* Ca3Sc3Si2TaO14 (P321): TM calculated energy gap 4.6 eV